Within r2SCAN meta-GGA, a self-supporting film (orientation (0001), thickness 0.93 nm) of hexagonal titanium in P6<sub>3</sub>/mmc, hexagonal (4-atomic-layer-thick film) (remark: not checked against measurements; the relaxation wasn't fully converged; magnetic here, unlike the bulk, perhaps spuriously) is found to have an energy per atom relative to the bulk crystal at 0 K of 0.461 eV per atom and a surface excess energy based on nominal area at 0 K of 1.98 J/m².

Within r2SCAN meta-GGA, a self-supporting film (orientation (010), thickness 1.7 nm) of orthorhombic hafnium disilicide in Cmcm, orthorhombic (11 atomic layers thick, Si surface and Hf subsurface layers on each side, 2.10 Å apart before relaxation) (remark: not checked against measurements) is found to have an excess energy with respect to bulk at 0 K with diamond-cubic silicon as the reference for surplus atoms of 0.235 eV per atom and an excess energy normalized by nominal surface area (T = 0 K, extra atoms referred to diamond-phase Si) of 1.98 J/m².

Within PBEsol on rescaled r2SCAN geometries, an isolated [0001] wire in vacuum, 1.19 nm in diameter, of trigonal Ni<sub>2</sub>Al<sub>3</sub> in P-3m1, trigonal (40 atoms/cell, cell formula Al<sub>24</sub>Ni<sub>16</sub>) (remark: not checked against measurements) is found to have an energy per atom relative to the bulk crystal at 0 K of 0.573 eV per atom and a surface excess energy based on nominal area at 0 K of 2.02 J/m².